r2SCAN+U fit to orders run on bismuth manganite (BiMnO3) [C2/c], transition: Curie finished: mean-field Curie temperature from energy mapping = 628 K, Weiss temperature θ from a fit to spin-configuration energies = 541 K, width of the magnon spectrum from mapping the energies of magnetic orders onto a spin model = 198 meV [observed: BiMnO3 (phase not stated): Curie-Weiss temperature 126 K]
r2SCAN run on rock-salt cesium fluoride [Fm-3m] finished: electronic part of the relative permittivity at the r²SCAN level = 2.28 [observed: electronic permittivity 2.17 (low temperature)]
r2SCAN run on TiZnGe [P63/mmc] finished: V/N = 15.3 A^3/atom
r2SCAN run on NpPS [P21/m] finished: formation energy = -1.63 eV atom⁻¹
r2SCAN run on HgPdV2S4 [C2/m] finished: density = 5.96 g/cm3, ΔE vs. competing phases = 136 meV/atom, cohesive energy per atom = 3.98 eV atom⁻¹, DOS at EF = 0.32 per eV per atom
HSE06 run on SrMgO2 [P4/nmm] finished: V/N = 13.7 A^3/atom
r2SCAN+U run on Cr3O2F4 [P21/c] finished: maximum local magnetic moment = 3.06 Bohr magnetons, saturation magnetisation μ_0M_s = 0.00 T, energy change from FM to the most stable non-FM ordering = -1.2 meV per magnetic atom
r2SCAN+rVV10 run on TlMoCl4 [C2/m] finished: V/N = 24.6 A^3/atom